- Mo2C in Pbcn, N migration by the interstitial mechanism, at rest N takes a site of C and pushes that atom out, in the fastest direction, along [001]: RPBE + harmonic transition-state theory on rescaled r²SCAN geometries and vibrations (remark: not checked against measurements; the lowest interstitial has a host atom off its site, which may take a high barrier to reach; in the undisturbed crystal it would dissolve less, bind to vacancies more strongly and perhaps move faster; one saddle of the network is mostly a move of host atoms, with an assumed prefactor; most of the impurity would be trapped at vacancies, so a measured diffusivity would be lower; reaching this path from the most stable site may cost more) log10 diffusivity (m²/s, T = 100 °C) -26.3, log10 diffusivity (m²/s, T = 400 °C) -17.5, log10 diffusivity (m²/s, T = 800 °C) -13.4, diffusion E_a (local Arrhenius slope, 400 °C) 1.47 eV, log₁₀[D₀/(m² s⁻¹)] at 400 °C -6.5
- AlIr in Pm-3m, He_i migration: r²SCAN + harmonic transition-state theory (remark: not checked against measurements; the real crystal is probably full of vacancies, unlike this ideal one; most of the impurity would be trapped at vacancies, so a measured diffusivity would be lower) log10 diffusivity (m²/s, T = 100 °C) -18.4, log10 diffusivity (m²/s, T = 400 °C) -12.9, log10 diffusivity (m²/s, T = 800 °C) -10.3, diffusion E_a (local Arrhenius slope, 400 °C) 0.91 eV, log₁₀[D₀/(m² s⁻¹)] at 400 °C -6.0
- Ti2N in P42/mnm, Ar migration by the interstitial mechanism, in the slowest direction, within the (001) plane: PBEsol + harmonic transition-state theory on rescaled r²SCAN geometries and vibrations (remark: not checked against measurements; one saddle of the network is mostly a move of host atoms, with an assumed prefactor; in at least one functional the barrier is too small to resolve; rough, as the barrier is comparable to kT) log10 diffusivity (m²/s, T = 100 °C) -42.5, log10 diffusivity (m²/s, T = 400 °C) -26.5, log10 diffusivity (m²/s, T = 800 °C) -19.1, diffusion E_a (local Arrhenius slope, 400 °C) 2.66 eV, log₁₀[D₀/(m² s⁻¹)] at 400 °C -6.6
- CoAl in Pm-3m, Ar migration by the interstitial mechanism: r²SCAN+rVV10 + harmonic transition-state theory on rescaled r²SCAN geometries and vibrations (remark: not checked against measurements; run without spin, though r2SCAN would give the crystal moments; the small cell strains the interstitial, raising its energy; the small cell strains the saddle, raising its energy; most of the impurity would be trapped at vacancies, so a measured diffusivity would be lower) log10 diffusivity (m²/s, T = 100 °C) -10.5, log10 diffusivity (m²/s, T = 400 °C) -9.0, log10 diffusivity (m²/s, T = 800 °C) -8.3, diffusion E_a (local Arrhenius slope, 400 °C) 0.25 eV, log₁₀[D₀/(m² s⁻¹)] at 400 °C -7.1
- platinum dialuminide in Fm-3m, F_i migration: r²SCAN + harmonic transition-state theory (remark: not checked against measurements; the lowest interstitial has a host atom off its site, which may take a high barrier to reach; in the undisturbed crystal it would dissolve less, bind to vacancies more strongly and perhaps move faster; an unconverged hop may be higher; reaching this path from the most stable site may cost more) log10 diffusivity (m²/s, T = 100 °C) -19.5, log10 diffusivity (m²/s, T = 400 °C) -14.1, log10 diffusivity (m²/s, T = 800 °C) -11.6, diffusion E_a (local Arrhenius slope, 400 °C) 0.89 eV
- zirconium disilicide in Cmcm, O_i migration, transport along [010], the axis of lowest mobility: r²SCAN + harmonic transition-state theory (remark: not checked against measurements; an unconverged hop may be higher; most of the impurity would be trapped at vacancies, so a measured diffusivity would be lower) log10 diffusivity (m²/s, T = 100 °C) -25.3, log10 diffusivity (m²/s, T = 400 °C) -16.9, log10 diffusivity (m²/s, T = 800 °C) -13.0, diffusion E_a (local Arrhenius slope, 400 °C) 1.39 eV, log₁₀[D₀/(m² s⁻¹)] at 400 °C -6.5
- an extra S atom in amorphous W2N, mean over cells, no tunneling: PBEsol + harmonic transition-state theory on rescaled r²SCAN geometries and vibrations (remark: not checked against measurements; a site's energy may be too low, if the glass itself settled; the glass itself settled at a saddle, which makes this unsure; a cell of the glass isn't fully settled; the settled glass's own saddles weren't calculated, which makes the barrier unsure; a most stable site has a host atom moved to another place, and a lower one may have been missed; mostly host atoms move at a saddle, so the prefactor is poor; an unconverged hop may be higher; leaves out a cell with no converged saddle; for H in metallic glasses such barriers are mostly above the measured ones; a learned potential made the glass; may be off by several orders of magnitude) log₁₀[D(25 °C)/(m²/s)] -68.3, log₁₀[D(100 °C)/(m²/s)] -55.9, log₁₀[D(400 °C)/(m²/s)] -33.9
- Ni2Al3 in P-3m1, C migration by the interstitial mechanism, in the fastest direction, within the (001) plane: PBEsol + harmonic transition-state theory on rescaled r²SCAN geometries and vibrations (remark: not checked against measurements) log10 diffusivity (m²/s, T = 400 °C) -10.0, log10 diffusivity (m²/s, T = 800 °C) -8.9, log₁₀[D₀/(m² s⁻¹)] at 400 °C -7.0
- nickel monoaluminide in Pm-3m, I_i migration, resting state: I_Al + kicked-out Al: PBEsol + harmonic transition-state theory on rescaled r²SCAN geometries and vibrations (remark: not checked against measurements; the lowest interstitial has a host atom off its site, which may take a high barrier to reach; the small cell strains the interstitial, raising its energy; the small cell strains the saddle, raising its energy; one saddle of the network is mostly a move of host atoms, with an assumed prefactor; most of the impurity would be trapped at vacancies, so a measured diffusivity would be lower; reaching this path from the most stable site may cost more) log10 diffusivity (m²/s, T = 100 °C) -16.2, log10 diffusivity (m²/s, T = 400 °C) -12.6, log10 diffusivity (m²/s, T = 800 °C) -11.1, diffusion E_a (local Arrhenius slope, 400 °C) 0.58 eV, log₁₀[D₀/(m² s⁻¹)] at 400 °C -8.3
- AlNTi2 in P63/mmc, C_i migration, resting configuration: C substituting for N, displaced N atom pushed off its site, minimum-diffusivity direction [001]: RPBE + harmonic transition-state theory on rescaled r²SCAN geometries and vibrations (remark: not checked against measurements; the lowest interstitial has a host atom off its site, which may take a high barrier to reach; in the undisturbed crystal it would dissolve less, bind to vacancies more strongly and perhaps move faster; reaching this path from the most stable site may cost more) log10 diffusivity (m²/s, T = 100 °C) -64.0, log10 diffusivity (m²/s, T = 400 °C) -38.0, log10 diffusivity (m²/s, T = 800 °C) -25.9, diffusion E_a (local Arrhenius slope, 400 °C) 4.32 eV, log₁₀[D₀/(m² s⁻¹)] at 400 °C -5.6
- Nb4N3 in I4/mmm, O migration by the interstitial mechanism, at rest O takes a site of N and pushes that atom out, in the fastest direction, within the (001) plane: r²SCAN+rVV10 + harmonic transition-state theory on rescaled r²SCAN geometries and vibrations (remark: not checked against measurements; the lowest interstitial has a host atom off its site, which may take a high barrier to reach; in the undisturbed crystal it would dissolve less, bind to vacancies more strongly and perhaps move faster; one saddle of the network is mostly a move of host atoms, with an assumed prefactor; a lower path may have been missed; reaching this path from the most stable site may cost more) log10 diffusivity (m²/s, T = 100 °C) -52.5, log10 diffusivity (m²/s, T = 400 °C) -32.0, log10 diffusivity (m²/s, T = 800 °C) -22.5, diffusion E_a (local Arrhenius slope, 400 °C) 3.41 eV, log₁₀[D₀/(m² s⁻¹)] at 400 °C -6.5
- ruthenium dioxide in P42/mnm, C_i migration, least favorable direction for diffusion, contained in the (001) plane: RPBE + harmonic transition-state theory on rescaled r²SCAN geometries and vibrations (remark: not checked against measurements; run without spin, though r2SCAN would give the crystal moments; one hop wasn't confirmed by a DFT saddle, so a barrier may be higher; most of the impurity would be trapped at vacancies, so a measured diffusivity would be lower) log10 diffusivity (m²/s, T = 100 °C) -20.8, log10 diffusivity (m²/s, T = 400 °C) -14.5, log10 diffusivity (m²/s, T = 800 °C) -11.6, diffusion E_a (local Arrhenius slope, 400 °C) 1.04 eV, log₁₀[D₀/(m² s⁻¹)] at 400 °C -6.7
- trimolybdenum silicide in Pm-3n, N_i migration: PBEsol + harmonic transition-state theory on rescaled r²SCAN geometries and vibrations (remark: not checked against measurements) log10 diffusivity (m²/s, T = 100 °C) -15.4, log10 diffusivity (m²/s, T = 400 °C) -11.6, log10 diffusivity (m²/s, T = 800 °C) -9.8, diffusion E_a (local Arrhenius slope, 400 °C) 0.64 eV, log₁₀[D₀/(m² s⁻¹)] at 400 °C -6.8
- tantalum disilicide in P6222, N_i migration, transport along [001], the axis of lowest mobility: r²SCAN+rVV10 + harmonic transition-state theory on rescaled r²SCAN geometries and vibrations (remark: not checked against measurements; a lower path may have been missed) log10 diffusivity (m²/s, T = 100 °C) -21.6, log10 diffusivity (m²/s, T = 400 °C) -14.6, log10 diffusivity (m²/s, T = 800 °C) -11.4, diffusion E_a (local Arrhenius slope, 400 °C) 1.17 eV, log₁₀[D₀/(m² s⁻¹)] at 400 °C -5.9
- titanium diboride in P6/mmm, Cl_i migration, transport along [001], the axis of lowest mobility: RPBE + harmonic transition-state theory on rescaled r²SCAN geometries and vibrations (remark: not checked against measurements; the barrier for three-dimensional diffusion is at rougher settings; one hop wasn't confirmed by a DFT saddle, so a barrier may be higher; most of the impurity would be trapped at vacancies, so a measured diffusivity would be lower) log10 diffusivity (m²/s, T = 100 °C) -34.4, log10 diffusivity (m²/s, T = 400 °C) -21.8, log10 diffusivity (m²/s, T = 800 °C) -15.9, diffusion E_a (local Arrhenius slope, 400 °C) 2.09 eV, log₁₀[D₀/(m² s⁻¹)] at 400 °C -6.1
- TiAlN2 in I41/amd, P migration by the interstitial mechanism, at rest P takes a site of N and pushes that atom out, in the slowest direction, along [001]: r²SCAN+rVV10 + harmonic transition-state theory on rescaled r²SCAN geometries and vibrations (remark: not checked against measurements; the small cell strains the interstitial, raising its energy; the small cell strains the saddle, raising its energy; one saddle of the network is mostly a move of host atoms, with an assumed prefactor; most of the impurity would be trapped at vacancies, so a measured diffusivity would be lower) log10 diffusivity (m²/s, T = 100 °C) -38.3, log10 diffusivity (m²/s, T = 400 °C) -24.2, log10 diffusivity (m²/s, T = 800 °C) -17.7, diffusion E_a (local Arrhenius slope, 400 °C) 2.34 eV, log₁₀[D₀/(m² s⁻¹)] at 400 °C -6.7